Calculated properties

Crystal & Symmetry & Case & experiment & Theory & Result \\
\hline
orthorhombic CaAgSi2 (calcium silver silicide) & Cmcm, #63 & - & - & DFT (r2SCAN) & V/N 19.6 Å³/atom \\
cubic Hg3BeTe4 (mercury beryllium telluride) & P-43m, #215 & - & - & DD-r2SCANH with spin-orbit coupling & excess of the smallest direct bandgap over the fundamental bandgap at the DD-r2SCANH level 0.00 eV \\
kalsilite KAlSiO4 & P31c, #159 & - & - & hybrid DFT (HSE06) & ion-clamped dielectric constant 2.30; min ω_opt(Γ) 23 cm-1; maximum phonon frequency ω_max at Γ (with NAC) 1130 cm-1 \\
orthorhombic Li4Ba3Bi4 intermetallic & Immm, #71 & (121) face & - & r2SCAN+rVV10 & surface energy γ 0.60 J/m² \\
Sn4As3 & R-3m & - & superconducting temperature 1.2 K (laitakarite type) & isotropic Eliashberg theory in PBEsol & superconducting transition temperature from isotropic Eliashberg theory 0.4 K \\
rhombohedral Ni4Sb3Te5 & R3, #146 & - & - & DFT (r2SCAN) & net spin moment 0.00 μ_B/atom \\
hexagonal Er5HgTl3 intermetallic & P63/mcm, #193 & (21-32) face & - & DFT (r2SCAN) & surface energy γ 1.16 J/m² \\
orthorhombic Sc3CoC4 (scandium cobalt carbide) & Immm, #71 & - & - & DFT (r2SCAN) & theoretical density 4.54 g/cm3; formation energy with respect to competing phases -50 meV/atom; cohesive energy (E_coh) 6.44 eV per atom; DOS at E_F 0.26 per eV per atom \\